Simulation summary

compound	symmetry	system	theory	remark	result
tetragonal La₁₂InSn₃	P4/mmm, tetragonal	neutral O interstitial (Oᵢ), 32-atom cell	DFT-PBEsol	-	density of states within about 0.4 eV of the Fermi energy 1.141 states/eV per atom
monoclinic SrAu₃Sn₂	C2/m, monoclinic	-	vdW-DF3-opt1	-	density of states within about 0.4 eV of the Fermi energy 0.331 states/eV per atom
tetragonal La₅GaSe₄	I4/m, tetragonal	-	DFT-PBEsol	-	density of states within about 0.4 eV of the Fermi energy 0.516 states/eV per atom
tetragonal W₅Mo	P4/mmm, tetragonal	-	BEEF-vdW	-	density of states within about 0.4 eV of the Fermi energy 0.495 states/eV per atom
cubic ordered Mg₀.₅Zn₀.₅Ag	Fm-3m, cubic	Mg-site Au (Au_Mg), 1 in 8	DFT-HSE06	-	density of states within about 0.4 eV of the Fermi energy 0.258 states/eV per atom
tetragonal CrFe₅Al₄	P4/mmm, tetragonal	-	DFT-r2SCAN	doubtful	density of states within about 0.4 eV of the Fermi energy 0.847 states/eV per atom; spin polarization around the Fermi energy -70.96 %; largest atomic spin magnetic moment 1.188 Bohr magnetons
ScFe4Ga4Al4	I4/mmm	neutral Fe-on-Al antisite, 26-atom cell	HISS	-	density of states within about 0.4 eV of the Fermi energy 0.257 states/eV per atom; spin polarization around the Fermi energy -19.52 %; total magnetic moment per cell 22.31 Bohr magnetons; largest atomic spin magnetic moment 3.045 Bohr magnetons
rhombohedral Y₃In₄	R-3, rhombohedral	In-site Cd (Cd_In) (8-fold site), 1 in 16	DFT-r2SCAN	-	density of states within about 0.4 eV of the Fermi energy 0.592 states/eV per atom
trigonal Ca₂PdAu₃In₂	P3m1, trigonal	neutral Au-site vacancy (V_Au) (next to 1 Au, 4 Ca, 3 In and 3 Pd), 32-atom cell	DFT-r2SCAN	-	density of states within about 0.4 eV of the Fermi energy 0.430 states/eV per atom
V3B2	P4/mbm	-	MS-PBEl	-	density of states within about 0.4 eV of the Fermi energy 0.375 states/eV per atom
Cr3Si-type V₃Ni	-	vanadium-site Nb (Nb_V), 1 in 24	HISS	doubtful: the cell isn't fully relaxed	density of states within about 0.4 eV of the Fermi energy 0.764 states/eV per atom
Mn5Si3-type Y₅Si₃	-	Y-site Ta (Ta_Y) (15-fold site), 1 in 20	mBEEF	-	density of states within about 0.4 eV of the Fermi energy 0.558 states/eV per atom